DFT results

At the optB88-vdW//rev-vdW-DF2 level, Mo(CH2CHCH2)(ads) → Mo(CH2CHCH)(ads) + H(ads) on the Mo(110) surface (remark: the same calculation in rev-vdW-DF2 missed its lab check) shows a forward barrier E_a,fwd, referenced to the adsorbed reactant of 0.88 eV.
According to r2SCAN+rVV10//rev-vdW-DF2, Ru(10-11): cyclo[C(CH2CH2)CHCHCHCH]* → cyclo[C(CHCH2)CHCHCHCH]* + H* (remark: the same calculation in rev-vdW-DF2 missed its lab check) has a forward barrier E_a,fwd, referenced to the adsorbed reactant of 0.29 eV.